r²SCAN run on tetragonal Rh4Co (I4/m), (110)-oriented surface, 8.3 Å film finished: workfunction = 4.47 eV
r²SCAN run on NbPd, (100)-oriented slab, about 9 Å thick (on the ordered crystal's own axes) finished: workfunction = 4.43 eV